First-principles data

| Crystal | Space group | System | Functional | Remark | Result |
|---|---|---|---|---|---|
| TiZrN(010) surface | C2/m, monoclinic | film thickness 4.7 Å | DFT (r2SCAN) | - | density of states within about 0.2 eV of the Fermi energy 0.751 states/eV per atom |
| GaInSc6 | P4/mmm, tetragonal | Li substituting for Ga, 1 of 4 replaced | PET-MAD-S 1.6 (machine-learned potential) | - | energy of substitution 2.36 eV |
| CsAgSnCl6 | P312 | - | DFT (PBEsol) | - | Hill shear modulus 4.25 GPa; Young's modulus E in the Hill approximation 11.61 GPa; second-order elastic constant C11 24.23 GPa; second-order elastic constant C12 15.76 GPa; second-order elastic constant C13 9.97 GPa |
| In3Ga2P3Sb2 | Cm | - | DFT (PBEsol) | - | ΔE_f -0.16 eV atom⁻¹ |
| Ag11NaSb4O16 | P2, monoclinic | - | HISS | - | calculated energy band gap 1.97 eV |
| Sc9Bi3C2N | P-3m1 | - | r²SCAN+SOC | - | density of states within about 0.4 eV of the Fermi energy 0.706 states/eV per atom; enthalpy of mixing ΔH_mix from the Pm-3m end members Sc3BiN and Sc3BiC -0.524 meV/atom |
| GaCuPt2 | I4/mmm, tetragonal | neutral Cu-on-Pt antisite defect, periodic cell with 32 atoms | DFT (r2SCAN) | - | density of states within about 0.4 eV of the Fermi energy 0.246 states/eV per atom |
| 4H-niobium diselenide | - | Zn substituting for Nb (site 1 of 3), 6.25% Zn substitution | r²SCAN+D3(BJ) | - | a 3.467 Å; c-axis length 25.25 Å; ⟨d⟩ from the doped site to its 6 NNs 2.647 Å; volume change per atom 0.205 % |
| Cu2I3(010) surface | Cc, monoclinic | film thickness 12.3 Å | DFT (r2SCAN) | - | workfunction 5.90 eV |
| Co2RhSc3Ge3 | Amm2, orthorhombic | - | PET-OMat-S (machine-learned potential) | without LO-TO splitting | maximum zone-center phonon frequency (no LO-TO splitting) 298 cm^-1 |
| Cs4RbCuSb2 | R-3m | (11-20) surface, 12.7 Å film | r²SCAN+rVV10 | - | E_vac − E_CBM 1.53 eV |
| BaScV2O8 | P-3m1 | neutral Ba interstitial, 36-atom cell | DFT (PBEsol) | - | density of states within about 0.4 eV of the Fermi energy 0.541 states/eV per atom; M_tot per cell 0.000 μ_B; highest spin magnetic moment among all atomic sites 0.000 μ_B |
| Sr3AsSb | Pmmn, orthorhombic | - | mBEEF | - | calculated minimum direct energy gap 1.413 eV |
| Sn3FeCa(100) surface | I4mm, tetragonal | film thickness 4.7 Å | hybrid DFT (HSE06) | doubtful: it includes the strain energy of another functional's geometry | surface energy σ 0.42 J/m2 |
| Pt4SnSe10 | P-3m1, trigonal | Ga substituting for Sn, 1 of 4 replaced | rev-vdW-DF2 | - | density of states within about 0.4 eV of the Fermi energy 0.195 states/eV per atom |
| In3Ti4Hf2 | C2/m, monoclinic | - | r²SCAN+D3(BJ) | - | atomic volume 19.3 Å^3/atom |
| Cu2PtFe | I-4m2, tetragonal | - | SevenNet-0 (machine-learned potential) | - | Hill shear modulus 40.80 GPa; Young's modulus E in the Hill approximation 112.6 GPa; second-order elastic constant C11 203.0 GPa; second-order elastic constant C12 138.2 GPa; second-order elastic constant C13 140.8 GPa; second-order elastic constant C33 167.9 GPa |
| NiBaGe2(11-20) surface | R-3m, rhombohedral | film thickness 14.2 Å | DFT (PBEsol) | - | workfunction 3.26 eV |
| barium cobaltite | R-3m, rhombohedral | Ir substituting for Co (site 1 of 2), 1 of 6 replaced | DFT (r2SCAN) | doubtful: the run may have ended in a false, metastable or unconverged electronic or spin state | density of states within about 0.4 eV of the Fermi energy 0.347 states/eV per atom; spin polarization near the Fermi level -86.98 %; M_tot per cell 14 μ_B; highest spin magnetic moment among all atomic sites 2.916 μ_B |
| calcium metavanadate | C2/m, monoclinic | In substituting for vanadium, 1 of 6 replaced | DFT-LDA | - | calculated maximum gap around the Fermi energy 2.615 eV; calculated energy gap between occupied and unoccupied states 0.000 eV |
| CuLi5O4 | C2/m, monoclinic | neutral Cu monovacancy, 40-atom host supercell, chemical potentials taken from the elemental phases | SevenNet-0 (machine-learned potential) | - | E_f 4.54 eV |
| NiAs-type CuSn | - | As substituting for Cu, 25% As substitution | DFT (r2SCAN) | - | density of states within about 0.4 eV of the Fermi energy 0.388 states/eV per atom |
| WRuGe2 | Fm-3m | neutral W-on-Ru antisite, 32-atom cell, from the pure elements | DFT (PBEsol) | - | E_f 0.33 eV |
| PbSnSSe | Cm | (010) surface, 8.5 Å film | hybrid DFT (HSE06) | - | surface energy σ 0.26 J/m2 |
| TaVSi | P-62m | neutral H interstitial, 27-atom cell, from the pure elements | hybrid DFT (HSE06) | doubtful: it includes the strain energy of another functional's geometry | E_f 0.41 eV |
| TaSiTe | P4/nmm, tetragonal | I substituting for Te, 1 of 8 replaced | optB88-vdW | - | density of states within about 0.4 eV of the Fermi energy 0.471 states/eV per atom |
| Nb2Ta5N7 | P-6m2, hexagonal | - | hybrid DFT (HSE06) | - | calculated energy gap between occupied and unoccupied states 0.000 eV |
| Ir4Cr | - | film, in (110) orientation,, ~8 Å thick ({210} of the parent cubic lattice), outermost Ir replaced by Au | SCAN+rVV10 | - | density of states within about 0.2 eV of the Fermi energy 0.826 states/eV per atom; spin polarization near the Fermi level 25.00 %; highest spin magnetic moment among all atomic sites 2.689 μ_B |
| KNCO(11-20) surface | R3m, rhombohedral | film thickness 6.2 Å | hybrid DFT (HSE06) | - | calculated minimum direct energy gap 5.364 eV |
| InCu2Ba | R-3m, rhombohedral | neutral Cu monovacancy, periodic cell with 32 atoms | DFT (r2SCAN) | - | average outward relaxation of the first-neighbor shell around the defect 0.013 Å; displacement d_max of the most displaced host atom 0.176 Å |
| CdNa6Ge2(010) surface | C2/m, monoclinic | film thickness 7.8 Å | vdW-DF-cx | - | workfunction 2.45 eV |
| ZnCu2SiS2Te2 | C2, monoclinic | Br substituting for S, 1 of 8 replaced | hybrid DFT (HSE06) | doubtful: it includes the strain energy of another functional's geometry | energy of substitution 1.68 eV |